First-principles data

Calculations on an O atom (in C5H15N2O3Sn; bonded to O and Sn) of the adsorbed product of the step O-SnMe(NMe2)2* + O3 → O-Sn(NMe2)2(OOOMe)* (earlier: SnMe(NMe2)3 binds at O-H and loses NMe2 as HNMe2) on α-cristobalite SiO2(101) slab with single (Q3) silanols at a coverage of 4.9 nm⁻² (coverage 0.61 per nm²) with PBEsol ΔSCF on r²SCAN+rVV10 geometries (remark: its lab check passed, but had no case like this; the product may have lower forms; less sure, as electrons probably drifted into a level that the hole pulls down) yield an O 1s core-level binding energy (CLBE, from the surface's pre-adsorption vacuum level, aligned to one measured peak) of 538.25 eV and a ΔBE(O 1s) vs. the substrate peak of 0.31 eV.